DFT results

compound & system & theory & remark & result \\
\hline
amorphous ternary oxide containing gallium and zinc in a mole ratio of 2 to 1 & O atom (bonded to 2 Ga and 1 Zn; 4.00 Å from the defect) at an O vacancy with one H 2.8 Å away (charge -1; as H on metal; the missing O was bonded to 2 Ga and 1 Zn; the metals nearest to the vacant site are Ga at 1.5 Å, Ga at 1.5 Å, Zn at 2.6 Å, Ga at 3.5 Å and Zn at 3.5 Å) & r2SCAN & not checked against measurements; a learned potential made the glass; metals trap two of the electrons; without the cell's charged background, about 0.2 eV higher per unit of positive charge; with the core hole its sign may differ & initial-state O 1s binding-energy shift (relative to its element's mean in the defect-free film) 0.09 eV; initial-state O 1s binding-energy shift (relative to the same atom without the defect) -0.18 eV \\
amorphous InGaZnO4 of low density (5.53 g/cm³) & O atom (bonded to 2 In and 1 Ga; 2.57 Å from the defect) at an O vacancy with one H 2.6 Å away (charge -1; as H on metal; the missing O was bonded to 2 In and 1 Zn; the metals nearest to the vacant site are In at 1.5 Å, In at 1.9 Å, Zn at 3.3 Å, Zn at 3.4 Å and Zn at 3.5 Å) & r2SCAN & not checked against measurements; a learned potential made the glass; the structure isn't a minimum in HSE06; metals trap two of the electrons, and in HSE06 such forms are almost never as stable as charge +1; without the cell's charged background, about 0.2 eV higher per unit of positive charge; with the core hole its sign may differ & initial-state O 1s binding-energy shift (relative to its element's mean in the defect-free film) -0.03 eV; initial-state O 1s binding-energy shift (relative to the same atom without the defect) -0.18 eV \\
amorphous In-Zn oxide (In:Zn = 2:1) & O atom (bonded to 2 In and 1 Zn; 3.04 Å from the defect) at an O vacancy holding two H (charge +2; as one H on metal and a hydroxyl; the missing O was bonded to 2 In and 2 Zn; nearest metals Zn at 2.2 Å, In at 2.2 Å, Zn at 2.3 Å, In at 2.6 Å and In at 2.9 Å) & r2SCAN & not checked against measurements; a learned potential made the glass; includes a lasting rearrangement of the glass; without the cell's charged background, about 0.2 eV higher per unit of positive charge; with the core hole its sign may differ & initial-state O 1s binding-energy shift (relative to its element's mean in the defect-free film) -0.19 eV; initial-state O 1s binding-energy shift (relative to the same atom without the defect) 0.06 eV \\
amorphous ternary oxide containing gallium and zinc in a mole ratio of 1 to 1 & O atom (bonded to 2 Ga and 2 Zn; to 2 Ga and 1 Zn without the defect; 2.93 Å from the defect) at an O vacancy holding one H (charge +1; as H on metal; the missing O was bonded to 1 Ga and 2 Zn; nearest metals Zn at 1.6 Å, Zn at 1.9 Å, Ga at 2.8 Å, Ga at 3.2 Å and Ga at 3.4 Å) & r2SCAN & not checked against measurements; a learned potential made the glass; includes a lasting rearrangement of the glass; without the cell's charged background, about 0.2 eV higher per unit of positive charge; with the core hole its sign may differ & initial-state O 1s binding-energy shift (relative to its element's mean in the defect-free film) 0.14 eV; initial-state O 1s binding-energy shift (relative to the same atom without the defect) 0.15 eV \\
amorphous Ga-Zn oxide (Ga:Zn = 1:2) & O atom (bonded to 1 Ga and 2 Zn; 3.28 Å from the defect) at an O vacancy holding one H (charge -1; as H on metal; the missing O was bonded to 3 Ga; nearest metals Ga at 1.5 Å, Ga at 1.9 Å, Ga at 2.0 Å, Zn at 2.5 Å and Zn at 3.4 Å) & r2SCAN & not checked against measurements; a learned potential made the glass; it may ionize in a larger cell; metals trap two of the electrons, and in HSE06 such forms are almost never as stable as charge +1; without the cell's charged background, about 0.2 eV higher per unit of positive charge; with the core hole its sign may differ & initial-state O 1s binding-energy shift (relative to its element's mean in the defect-free film) -0.18 eV; initial-state O 1s binding-energy shift (relative to the same atom without the defect) -0.13 eV \\
amorphous In-Ga-Zn oxide (In:Ga:Zn = 2:3:1) & O vacancy (charge +2) & r2SCAN & not checked against measurements; a learned potential made the glass; without the cell's charged background, about 0.2 eV higher per unit of positive charge; with the core hole its sign may differ; some sites include a lasting rearrangement of the glass & initial-state O 1s binding-energy shift (averaged over the O within 4 Å of the defect, relative to the same atoms without it, mean over 36 sites) 0.18 eV; initial-state O 1s binding-energy shift (averaged over the O within 4 Å of the defect, relative to the same atoms without it, lowest of 36 sites) -0.16 eV; initial-state O 1s binding-energy shift (averaged over the O within 4 Å of the defect, relative to the same atoms without it, highest of 36 sites) 0.46 eV \\
amorphous ternary oxide containing indium and gallium in a mole ratio of 1 to 5 & O atom (bonded to 3 Ga; 3.17 Å from the defect) at an O vacancy with two H 3.9 and 4.1 Å away (charge 0; as two H on metals; the missing O was bonded to 3 Ga; the metals nearest to the vacant site are Ga at 2.1 Å, Ga at 2.1 Å, Ga at 2.8 Å, Ga at 2.9 Å and Ga at 2.9 Å) & r2SCAN & not checked against measurements; a learned potential made the glass; includes a lasting rearrangement of the glass; with the core hole its sign may differ & initial-state O 1s binding-energy shift (relative to its element's mean in the defect-free film) 0.99 eV; initial-state O 1s binding-energy shift (relative to the same atom without the defect) 0.05 eV \\
amorphous In-Ga-Zn oxide (In:Ga:Zn = 10:1:1) & O atom (bonded to 3 In and 1 Zn; 3.85 Å from the defect) at interstitial H (charge -1; as H on metal; nearest metals In at 1.7 Å, In at 2.0 Å, In at 3.1 Å, In at 3.5 Å and Ga at 3.7 Å) & r2SCAN & not checked against measurements; a learned potential made the glass; usually not the lowest form at this charge; without the cell's charged background, about 0.2 eV higher per unit of positive charge; with the core hole its sign may differ & initial-state O 1s binding-energy shift (relative to its element's mean in the defect-free film) 0.28 eV; initial-state O 1s binding-energy shift (relative to the same atom without the defect) -0.02 eV \\
amorphous-phase Ga2O3 & O atom (bonded to 3 Ga; 2.87 Å from the defect) at an O vacancy (charge +2; the missing O was bonded to 3 Ga; nearest metals Ga at 1.7 Å, Ga at 2.1 Å, Ga at 2.8 Å, Ga at 3.1 Å and Ga at 3.6 Å) & r2SCAN & not checked against measurements; a learned potential made the glass; includes a lasting rearrangement of the glass; without the cell's charged background, about 0.2 eV higher per unit of positive charge; with the core hole its sign may differ & initial-state O 1s binding-energy shift (relative to its element's mean in the defect-free film) 0.63 eV; initial-state O 1s binding-energy shift (relative to the same atom without the defect) 0.45 eV \\
amorphous oxide with a metal composition of In:Ga:Zn = 5:1:6 & O atom (bonded to 2 In and 2 Zn; 2.77 Å from the defect) at interstitial H (charge +1; as a hydroxyl; nearest metals In at 2.5 Å, In at 2.6 Å, In at 2.7 Å, Ga at 2.7 Å and Zn at 3.0 Å) & r2SCAN & not checked against measurements; a learned potential made the glass; without the cell's charged background, about 0.2 eV higher per unit of positive charge; with the core hole its sign may differ & initial-state O 1s binding-energy shift (relative to its element's mean in the defect-free film) 0.04 eV; initial-state O 1s binding-energy shift (relative to the same atom without the defect) 0.00 eV \\
amorphous Ga-Zn oxide (Ga:Zn = 5:1) & O atom (of a hydroxyl; neighbours Ga at 1.89 Å (which has 4 O), Ga at 1.94 Å (4 O); H at 0.968 Å; 0.97 Å from the defect) at interstitial H (charge +1; as a hydroxyl; nearest metals Ga at 2.5 Å, Ga at 2.6 Å, Ga at 3.1 Å, Ga at 3.4 Å and Ga at 3.5 Å) & r2SCAN & not checked against measurements; a learned potential made the glass; without the cell's charged background, about 0.2 eV higher per unit of positive charge; with the core hole its sign may differ & initial-state O 1s binding-energy shift (relative to its element's mean in the defect-free film) 1.64 eV; initial-state O 1s binding-energy shift (relative to the same atom without the defect) 2.42 eV \\
amorphous oxide with a metal composition of In:Ga:Zn = 3:1:2 & O atom (bonded to 3 In and 1 Ga; 2.98 Å from the defect) at interstitial H (charge -1; as a hydroxyl; nearest metals Ga at 2.3 Å, Zn at 2.6 Å, In at 2.7 Å, Ga at 2.8 Å and In at 2.8 Å) & r2SCAN & not checked against measurements; a learned potential made the glass; it may ionize in a larger cell; metals trap two of the electrons, and in HSE06 such forms are almost never as stable as charge +1; without the cell's charged background, about 0.2 eV higher per unit of positive charge; with the core hole its sign may differ & initial-state O 1s binding-energy shift (relative to its element's mean in the defect-free film) -0.31 eV; initial-state O 1s binding-energy shift (relative to the same atom without the defect) -0.04 eV \\
amorphous ternary oxide containing indium and gallium in a mole ratio of 3 to 1 & O atom (bonded to 2 In and 1 Ga; 2.08 Å from the defect) at an O vacancy (charge 0; the missing O was bonded to 2 In and 2 Ga; nearest metals Ga at 1.7 Å, In at 2.3 Å, Ga at 2.4 Å, In at 2.5 Å and Ga at 3.5 Å) & r2SCAN & not checked against measurements; a learned potential made the glass; the structure isn't a minimum in HSE06; it may ionize in a larger cell; with the core hole its sign may differ & initial-state O 1s binding-energy shift (relative to its element's mean in the defect-free film) 0.18 eV; initial-state O 1s binding-energy shift (relative to the same atom without the defect) 0.49 eV \\
amorphous oxide with a metal composition of In:Ga:Zn = 1:4:1 & O atom (bonded to 1 In and 2 Ga; 3.98 Å from the defect) at interstitial H (charge -1; as a hydroxyl; nearest metals Ga at 2.4 Å, Ga at 2.7 Å, In at 2.8 Å, In at 3.0 Å and Ga at 3.1 Å) & r2SCAN & not checked against measurements; a learned potential made the glass; metals trap two of the electrons, and in HSE06 such forms are almost never as stable as charge +1; without the cell's charged background, about 0.2 eV higher per unit of positive charge; with the core hole its sign may differ & initial-state O 1s binding-energy shift (relative to its element's mean in the defect-free film) -0.36 eV; initial-state O 1s binding-energy shift (relative to the same atom without the defect) -0.50 eV \\
amorphous oxide with a metal composition of In:Ga:Zn = 2:1:1 & O atom (bonded to 3 In and 1 Ga; 3.39 Å from the defect) at an O vacancy (charge 0; the missing O was bonded to 1 In and 2 Ga; nearest metals In at 1.6 Å, Ga at 1.7 Å, Ga at 2.2 Å, Zn at 3.4 Å and Zn at 3.5 Å) & r2SCAN & not checked against measurements; a learned potential made the glass; with the core hole its sign may differ & initial-state O 1s binding-energy shift (relative to its element's mean in the defect-free film) 0.59 eV; initial-state O 1s binding-energy shift (relative to the same atom without the defect) 0.32 eV \\
amorphous oxide with a metal composition of In:Ga:Zn = 4:1:1 & O atom (bonded to 3 In and 1 Ga; 3.85 Å from the defect) at an O vacancy holding two H (charge +2; as one H on metal and a hydroxyl; the missing O was bonded to 3 In; nearest metals In at 2.1 Å, In at 2.1 Å, In at 2.2 Å, In at 3.0 Å and In at 3.5 Å) & r2SCAN & not checked against measurements; a learned potential made the glass; the structure isn't a minimum in HSE06; without the cell's charged background, about 0.2 eV higher per unit of positive charge; with the core hole its sign may differ & initial-state O 1s binding-energy shift (relative to its element's mean in the defect-free film) 0.56 eV; initial-state O 1s binding-energy shift (relative to the same atom without the defect) 0.17 eV \\
amorphous oxide with a metal composition of In:Ga:Zn = 5:1:3 & O atom (bonded to 1 Ga and 3 Zn; 3.06 Å from the defect) at an O vacancy holding one H (charge -1; as H on metal; the missing O was bonded to 4 In; nearest metals In at 1.7 Å, In at 1.8 Å, In at 2.2 Å, In at 2.4 Å and Zn at 3.2 Å) & r2SCAN & not checked against measurements; a learned potential made the glass; it may ionize in a larger cell; metals trap two of the electrons, and in HSE06 such forms are almost never as stable as charge +1; without the cell's charged background, about 0.2 eV higher per unit of positive charge; with the core hole its sign may differ & initial-state O 1s binding-energy shift (relative to its element's mean in the defect-free film) 0.74 eV; initial-state O 1s binding-energy shift (relative to the same atom without the defect) 0.17 eV \\
amorphous In-Ga oxide (In:Ga = 1:2) & O atom (bonded to 3 Ga; to 1 In and 3 Ga without the defect; 3.55 Å from the defect) at an O vacancy (charge +2; the missing O was bonded to 1 In and 2 Ga; nearest metals Ga at 2.1 Å, Ga at 2.2 Å, In at 2.9 Å, In at 3.3 Å and Ga at 3.4 Å) & r2SCAN & not checked against measurements; a learned potential made the glass; without the cell's charged background, about 0.2 eV higher per unit of positive charge; with the core hole its sign may differ & initial-state O 1s binding-energy shift (relative to its element's mean in the defect-free film) 0.10 eV; initial-state O 1s binding-energy shift (relative to the same atom without the defect) -0.08 eV \\
amorphous ternary oxide containing indium and zinc in a mole ratio of 1 to 1 & O atom (bonded to 1 In and 3 Zn; 3.66 Å from the defect) at an O vacancy (charge 0; the missing O was bonded to 1 In and 3 Zn; nearest metals In at 1.9 Å, Zn at 2.0 Å, Zn at 2.3 Å, Zn at 2.4 Å and In at 2.9 Å) & r2SCAN & not checked against measurements; a learned potential made the glass; it may ionize in a larger cell; with the core hole its sign may differ & initial-state O 1s binding-energy shift (relative to its element's mean in the defect-free film) 0.66 eV; initial-state O 1s binding-energy shift (relative to the same atom without the defect) 0.16 eV \\
amorphous ternary oxide containing indium and zinc in a mole ratio of 1 to 3 & O atom (bonded to 1 In and 3 Zn; 2.59 Å from the defect) at two interstitial H from a split H2 (charge 0; as one H on metal and a hydroxyl; the metals nearest to either H are Zn at 1.6 Å, Zn at 1.7 Å, Zn at 2.5 Å, Zn at 2.5 Å and In at 2.7 Å) & r2SCAN & not checked against measurements; a learned potential made the glass; includes a lasting rearrangement of the glass; with the core hole its sign may differ & initial-state O 1s binding-energy shift (relative to its element's mean in the defect-free film) -0.13 eV; initial-state O 1s binding-energy shift (relative to the same atom without the defect) -0.59 eV \\
amorphous oxide with a metal composition of In:Ga:Zn = 2:1:3 & O atom (bonded to 1 Ga and 3 Zn; 2.92 Å from the defect) at interstitial H (charge +1; as a hydroxyl; nearest metals Ga at 2.4 Å, Zn at 2.6 Å, Zn at 2.7 Å, In at 2.7 Å and Ga at 3.0 Å) & r2SCAN & not checked against measurements; a learned potential made the glass; without the cell's charged background, about 0.2 eV higher per unit of positive charge; with the core hole its sign may differ & initial-state O 1s binding-energy shift (relative to its element's mean in the defect-free film) 0.51 eV; initial-state O 1s binding-energy shift (relative to the same atom without the defect) 0.33 eV \\
amorphous In-Ga-Zn oxide (In:Ga:Zn = 2:1:2) & O atom (bonded to 1 In, 1 Ga and 1 Zn; 3.59 Å from the defect) at interstitial H (charge +1; as a hydroxyl; nearest metals In at 2.6 Å, In at 2.7 Å, Ga at 2.7 Å, In at 2.8 Å and In at 3.0 Å) & r2SCAN & not checked against measurements; a learned potential made the glass; without the cell's charged background, about 0.2 eV higher per unit of positive charge; with the core hole its sign may differ & initial-state O 1s binding-energy shift (relative to its element's mean in the defect-free film) -0.14 eV; initial-state O 1s binding-energy shift (relative to the same atom without the defect) 0.13 eV \\
amorphous oxide with a metal composition of In:Ga:Zn = 3:2:1 & O atom (neighbours Ga at 1.88 Å (which has 4 O), In at 2.13 Å (6 O), In at 2.26 Å (6 O)), pristine structure from quench run 5 & r2SCAN & not checked against measurements; a learned potential made the glass & initial-state O 1s binding-energy shift (relative to its element's mean in the defect-free film) -0.04 eV \\
amorphous ternary oxide containing indium and gallium in a mole ratio of 1 to 1 & O atom (bonded to 2 In and 1 Ga; 3.29 Å from the defect) at an O vacancy (charge 0; the missing O was bonded to 3 In and 1 Ga; nearest metals Ga at 1.6 Å, In at 2.1 Å, In at 2.6 Å, In at 2.6 Å and Ga at 3.6 Å) & r2SCAN & not checked against measurements; a learned potential made the glass; with the core hole its sign may differ & initial-state O 1s binding-energy shift (relative to its element's mean in the defect-free film) -0.07 eV; initial-state O 1s binding-energy shift (relative to the same atom without the defect) 0.17 eV \\
amorphous oxide with a metal composition of In:Ga:Zn = 1:2:1 & O atom (bonded to 1 In and 2 Ga; 3.05 Å from the defect) at an O vacancy (charge +2; the missing O was bonded to 2 In and 1 Ga; nearest metals Ga at 2.4 Å, In at 2.4 Å, In at 2.4 Å, Zn at 3.0 Å and In at 3.6 Å) & r2SCAN & not checked against measurements; a learned potential made the glass; without the cell's charged background, about 0.2 eV higher per unit of positive charge; with the core hole its sign may differ & initial-state O 1s binding-energy shift (relative to its element's mean in the defect-free film) 0.04 eV; initial-state O 1s binding-energy shift (relative to the same atom without the defect) 0.25 eV \\
amorphous oxide with a metal composition of In:Ga:Zn = 3:1:1 & O atom (bonded to 2 In, 1 Ga and 1 Zn; 2.76 Å from the defect) at interstitial H (charge -1; as H on metal; nearest metals Zn at 1.7 Å, In at 1.8 Å, Zn at 2.8 Å, Ga at 3.1 Å and In at 3.2 Å) & r2SCAN & not checked against measurements; a learned potential made the glass; usually not the lowest form at this charge; without the cell's charged background, about 0.2 eV higher per unit of positive charge; with the core hole its sign may differ & initial-state O 1s binding-energy shift (relative to its element's mean in the defect-free film) 0.42 eV; initial-state O 1s binding-energy shift (relative to the same atom without the defect) 0.17 eV \\
amorphous oxide with a metal composition of In:Ga:Zn = 1:1:4 & O atom (bonded to 1 In and 2 Zn; to 2 In and 2 Zn without the defect; 2.81 Å from the defect) at an O vacancy holding two H (charge +2; as one H on metal and a hydroxyl; the missing O was bonded to 2 In and 2 Zn; nearest metals In at 1.9 Å, Zn at 2.1 Å, Zn at 2.2 Å, Ga at 3.1 Å and In at 3.2 Å) & r2SCAN & not checked against measurements; a learned potential made the glass; without the cell's charged background, about 0.2 eV higher per unit of positive charge; with the core hole its sign may differ & initial-state O 1s binding-energy shift (relative to its element's mean in the defect-free film) -0.01 eV; initial-state O 1s binding-energy shift (relative to the same atom without the defect) 0.17 eV \\
amorphous ternary oxide containing indium and gallium in a mole ratio of 2 to 1 & O atom (bonded to 2 In and 2 Ga; 3.97 Å from the defect) at an O vacancy (charge 0; the missing O was bonded to 1 In and 2 Ga; nearest metals Ga at 1.5 Å, In at 2.1 Å, Ga at 2.1 Å, In at 3.0 Å and In at 3.5 Å) & r2SCAN & not checked against measurements; a learned potential made the glass; with the core hole its sign may differ & initial-state O 1s binding-energy shift (relative to its element's mean in the defect-free film) 0.07 eV; initial-state O 1s binding-energy shift (relative to the same atom without the defect) 0.11 eV \\
amorphous oxide with a metal composition of In:Ga:Zn = 1:1:2 & O atom (bonded to 2 In and 2 Zn; 3.11 Å from the defect) at interstitial H (charge -1; as a hydroxyl; nearest metals Zn at 2.4 Å, Zn at 2.4 Å, Zn at 2.5 Å, Zn at 2.8 Å and In at 2.9 Å) & r2SCAN & not checked against measurements; a learned potential made the glass; it may ionize in a larger cell; metals trap two of the electrons, and in HSE06 such forms are almost never as stable as charge +1; includes a lasting rearrangement of the glass; without the cell's charged background, about 0.2 eV higher per unit of positive charge; with the core hole its sign may differ & initial-state O 1s binding-energy shift (relative to its element's mean in the defect-free film) 0.05 eV; initial-state O 1s binding-energy shift (relative to the same atom without the defect) -0.03 eV \\
amorphous ternary oxide containing indium and zinc in a mole ratio of 1 to 5 & O atom (bonded to 4 Zn; 2.75 Å from the defect) at an O vacancy with one H 2.7 Å away (charge -1; as H on metal; the missing O was bonded to 4 Zn; the metals nearest to the vacant site are Zn at 1.6 Å, Zn at 1.7 Å, Zn at 1.7 Å, Zn at 2.8 Å and Zn at 3.1 Å) & r2SCAN & not checked against measurements; a learned potential made the glass; metals trap two of the electrons, and in HSE06 such forms are almost never as stable as charge +1; without the cell's charged background, about 0.2 eV higher per unit of positive charge; with the core hole its sign may differ & initial-state O 1s binding-energy shift (relative to its element's mean in the defect-free film) 0.10 eV; initial-state O 1s binding-energy shift (relative to the same atom without the defect) 0.20 eV \\